Computed values

WC run on CaIn3Bi2 [C2/c], (100) surface, 10.6 Å film (remark: doubtful) finished: density of states N(E) averaged over approximately E_F ± 0.2 eV = 0.428 states/eV per atom
HSE12s run on (100) Al2Ni2Sc surface [P4/nmm, #129], 3.8 Å film finished: density of states N(E) averaged over approximately E_F ± 0.2 eV = 0.529 states/eV per atom
DFT (PBEsol) run on AlCu4 [I4/m, #87] finished: density of states N(E) averaged over approximately E_F ± 0.2 eV = 0.296 states/eV per atom
HSE06 hybrid DFT run on (110) ZnPt2Sc surface [P4/mmm, #123], 7.0 Å film finished: density of states N(E) averaged over approximately E_F ± 0.2 eV = 0.268 states/eV per atom
DFT (PBEsol) run on (11-20) AlZr2C surface [R-3m, #166], 8.2 Å film finished: density of states N(E) averaged over approximately E_F ± 0.2 eV = 0.732 states/eV per atom
r²SCAN+rVV10 run on (100) LaBaSi2 surface [Cmcm, #63], 9.1 Å film finished: density of states N(E) averaged over approximately E_F ± 0.2 eV = 0.723 states/eV per atom
optB88-vdW run on hexagonal HfB2 finished: density of states N(E) averaged over approximately E_F ± 0.2 eV = 0.105 states/eV per atom
r2SCAN meta-GGA run on CoPdNi3 [Cm], (010) surface, 3.8 Å film finished: density of states N(E) averaged over approximately E_F ± 0.2 eV = 0.826 states/eV per atom, electron spin polarization in an energy window around E_F = -67.18 %, max. atomic spin moment m_s = 2.179 μB
HSE12s+SOC run on V2MoPd [P4/mmm] finished: density of states N(E) averaged over approximately E_F ± 0.2 eV = 0.970 states/eV per atom, mean magnitude of the group velocity on the Fermi surface = 2.973 10⁵ m/s
N12 run on Sc2MgBr6 [C2/m, #12] finished: density of states N(E) averaged over approximately E_F ± 0.2 eV = 0.676 states/eV per atom
r²SCAN+SOC run on La3Sb [Pm-3m], (311) surface, 8.9 Å film finished: density of states N(E) averaged over approximately E_F ± 0.2 eV = 1.211 states/eV per atom
r2SCAN meta-GGA run on (100) CuPtSrAs2 surface [P4/nmm, #129], 6.5 Å film finished: density of states N(E) averaged over approximately E_F ± 0.2 eV = 0.549 states/eV per atom